Computed values

Formula  Symmetry  Functional  Result
tetragonal PtNiSi  P4₂/mmc, #131  r2SCAN  density 11.19 g/cm3; mean nearest-neighbor separation 2.390 angstrom; unit cell dimension a 3.795 angstrom; unit-cell edge length c 5.812 angstrom; mean bond length between the Pt site and its 4 nearest neighbours 2.390 angstrom
orthorhombic Sr₄Ag₃AuP₂Sb₂  Imm2, #44  r2SCAN  density 6.259 g/cm3; mean nearest-neighbor separation 2.866 angstrom; unit cell dimension a 4.596 angstrom; length of lattice vector b 17.07 angstrom; unit-cell edge length c 7.955 angstrom; mean nearest-neighbour (NN) distance of silver for a coordination number of 3 2.657 angstrom
Sr2YScAg4Zn2  C222  r2SCAN  density 5.907 g/cm3; mean nearest-neighbor separation 2.939 angstrom; unit cell dimension a 6.070 angstrom; length of lattice vector b 13.30 angstrom; unit-cell edge length c 6.068 angstrom; mean bond length between the Ag site and its 5 nearest neighbours 2.866 angstrom
monoclinic Mg₂Ge₂P₃Sb  C2, #5  r2SCAN  density 3.524 g/cm3; mean nearest-neighbor separation 2.421 angstrom; unit cell dimension a 12.35 angstrom; length of lattice vector b 5.876 angstrom; unit-cell edge length c 5.985 angstrom; lattice angle β of the conventional cell 117.5 °